First-principles data

r²SCAN with HSE06 band edges run on HgMg₂S₃ (Fdd2), point defect Fe_Mg, site 8a at 0 0 0 finished: unpaired electron number in the q = +1 state = 5, unpaired electron number in the q = 0 state = 4
r²SCAN with HSE06 band edges run on 4H-SiC, point defect Ta_Si, site 2a at 0 0 0 (remark: further charges may be stable) finished: unpaired electron number in the q = +1 state = 0.00, unpaired electron number in the q = 0 state = 1
r²SCAN with HSE06 band edges run on Cu₂SrGeSe₄ (Ama2), point defect V_Sr (remark: further charges may be stable) finished: unpaired electron number in the q = -1 state = 1, unpaired electron number in the q = -2 state = 0.00
r²SCAN with HSE06 band edges run on diamond (C), point defect Ga_C (remark: further charges may be stable) finished: unpaired electron number in the q = 0 state = 1, unpaired electron number in the q = -1 state = 0.00
r²SCAN with HSE06 band edges run on Ti₃WP₆O₂₄ (R3), point defect N_O, site 9b at 0.18 0.72 0.83 finished: unpaired electron number in the q = +1 state = 2, unpaired electron number in the q = 0 state = 1, unpaired electron number in the q = -1 state = 0.00
r²SCAN with HSE06 band edges run on Th2O(PO4)2 (Cmce), Zr on Th's site finished: unpaired electron number in the q = 0 state = 0.00, unpaired electron number in the q = -1 state = 1
r²SCAN with HSE06 band edges run on Ruddlesden-Popper ZrBa₂O₄ (I4/mmm), point defect V_O, site 4e at 0 0 0.16 (remark: further charges may be stable) finished: unpaired electron number in the q = +2 state = 0.00, unpaired electron number in the q = +1 state = 1, unpaired electron number in the q = 0 state = 0.00
r²SCAN with HSE06 band edges run on pre-perovskite TiPbO₃ (I4/m), point defect Nb_Ti finished: unpaired electron number in the q = +1 state = 0.00, unpaired electron number in the q = 0 state = 1
r²SCAN with HSE06 band edges run on xenotime ErPO₄, point defect C_O (remark: further charges may be stable) finished: unpaired electron number in the q = +4 state = 0.00, unpaired electron number in the q = +2 state = 0.00, unpaired electron number in the q = +1 state = 1, unpaired electron number in the q = 0 state = 2, unpaired electron number in the q = -1 state = 1, unpaired electron number in the q = -2 state = 0.00
r²SCAN with HSE06 band edges run on ordered Ga₀.₅Al₁.₅O₃ (R3̄), point defect Mg_Al, site 6c at 0 0 0.43 (remark: further charges may be stable) finished: unpaired electron number in the q = 0 state = 1, unpaired electron number in the q = -1 state = 0.00
r²SCAN+rVV10 with HSE06 band edges run on Bi₄Au₃Sm₃ (I4̄3d), point defect Sn_Bi finished: unpaired electron number in the q = 0 state = 1, unpaired electron number in the q = -1 state = 0.00
r²SCAN with HSE06 band edges run on wurtzite BP (P6₃mc), point defect O_P finished: unpaired electron number in the q = +1 state = 0.00, unpaired electron number in the q = 0 state = 1, unpaired electron number in the q = -1 state = 0.00
r²SCAN with HSE06 band edges run on BaGeSi₃O₉ (P6̄c2), point defect Al_Si (remark: further charges may be stable) finished: unpaired electron number in the q = 0 state = 1, unpaired electron number in the q = -1 state = 0.00
r²SCAN with HSE06 band edges run on MgCaSe₂ (R3̄m), point defect V_Mg finished: unpaired electron number in the q = -1 state = 1, unpaired electron number in the q = -2 state = 0.00
r²SCAN+rVV10 with HSE06 band edges run on ordered Mg₀.₇₅Cd₀.₂₅Te (P4̄m2), point defect Li_Cd (remark: further charges may be stable) finished: unpaired electron number in the q = 0 state = 1, unpaired electron number in the q = -1 state = 0.00
r²SCAN with HSE06 band edges run on ordered In₀.₁₂₅Al₀.₈₇₅N (Cm), point defect C_N, site 2a at 0.28 0 0.67 finished: unpaired electron number in the q = +3 state = 0.00, unpaired electron number in the q = +1 state = 2, unpaired electron number in the q = 0 state = 1, unpaired electron number in the q = -1 state = 0.00